Computed values

With DFT-HSE06, we obtain for Mg3Hg4Se2Te5 [R3m] (-0.8% uniaxial strain along [0001]) a theoretical direct band gap of 0.591 eV, a strain-induced change in total energy of 0.361 meV per atom and a uniaxial stress σ (positive in tension) of -0.436 GPa.